formula  space group  functional  magnetization M [μ_B/atom]
HgGeTe5  I-4  r²SCAN+rVV10  0.00